Calculated properties

orthorhombic scandium niobium silicide (ScNbSi<sub>2</sub>) in Pmn2<sub>1</sub> by optB88-vdW -> volume per atom 16.8 Å³ per atom
monoclinic ordered Sn<sub>0.5</sub>Ge<sub>0.5</sub>Se<sub>0.5</sub>S<sub>0.5</sub> in Pm, 2 + 2 superlattice by r²SCAN -> computed E<sub>g</sub> 0.83 eV
monoclinic ordered NbAs<sub>0.25</sub>P<sub>0.75</sub> in Cm by PBEsol (remark: doubtful: it includes the strain energy of another functional's geometry) -> ΔE<sub>f</sub> -1.01 eV/atom
trigonal CrFeCN in P3m1, 1 + 1 superlattice by PET-OMat-S (machine-learned potential) -> volume per atom 9.5 Å³ per atom
CrSe<sub>2</sub> (chromium diselenide), freestanding sheet, two layers, turned 180°, Se over Se by PW91 -> magnetic moment per atom 0.71 μ_B/atom
GeSb<sub>2</sub>S<sub>4</sub>, freestanding sheet, two layers, parallel, S over S by rev-vdW-DF2 (remark: doubtful) -> electron work function 4.95 eV
trigonal NaBiTeSe in P3m1, 1 + 1 superlattice by PET-MAD-S 1.6+D3(BJ) (machine-learned potential) -> C11 37.70 GPa, C12 46.08 GPa, C13 11.62 GPa, C33 19.31 GPa, C44 5.47 GPa, highest Γ-point phonon frequency of the simulation cell 213.1 1/cm
SnBiSbTe<sub>4</sub>, freestanding sheet by r²SCAN -> computed min. direct gap 0.953 eV